[rev-vdW-DF2] C₂H₅ on Rh(111) in the presence of preadsorbed EtCp (1.9 ligands/nm²), 1.57 nm² cell: minimum adsorbate–surface C–Rh distance = 2.09 Å, r_max(C–H), adsorbate-internal bonds = 1.11 Å, d_C–C of the adsorbed species = 1.52 Å
[HSE06 + one-dimensional multiphonon theory] ZrHfO₄ (Pc, monoclinic), Fe substituting for Hf (Fe_Hf), net spin 4 μB at charge +2 and 5 μB at charge +1, in a metastable form at charge +1 (remark: the same atoms are lower as another defect; a lower electronic state was found; the host also self-traps holes; such values missed their lab check badly, and real capture can be far faster): direct multiphonon hole capture cross-section at 300 K, charge state +1 = 6.2e-17 cm², direct multiphonon hole capture cross-section at 150 K, charge state +1 = 1.5e-17 cm², direct multiphonon hole capture cross-section at 450 K, charge state +1 = 1.2e-16 cm², hole capture coefficient Cp at 300 K by direct multiphonon capture, initial charge state +1 = 4.6e-10 cm³/s, Ea of the hole-capture cross-section σp(T) around 300 K (initial charge state q = +1) = 0.05 eV
[r2SCAN meta-GGA] Si dangling bond (backed by three C) with added NH2 near the interface of nitrided SiO2 on the polar faces of 4H-SiC, 0.7 Å into the 4H-SiC from interface 1, the Si face, (0001), of 4H-SiC against nitrided SiO2 (remark: one site in one model; the site was built around H, so may be tight; a lower structure may be missing; its depth differs with its charge; not checked against measurements): passivation reaction energy (negative if exothermic) exchanging atoms with N2 molecules and H2 molecules (Fermi level at mid-gap of 4H-SiC) = -3.04 eV, reaction energy for defect + NH₃ → passivated defect + 1/2 H₂ (negative if exothermic), Fermi level at midgap of 4H-SiC = -2.05 eV
[PBE0-D3(BJ)//ωB97X-D3(BJ)] bimolecular gas-phase abstraction step Br + B(CH₃)₃ → B(CH₂)(CH₃)₂ + HBr: molar reaction enthalpy ΔrH at T = 298 K = 32.0 kJ mol⁻¹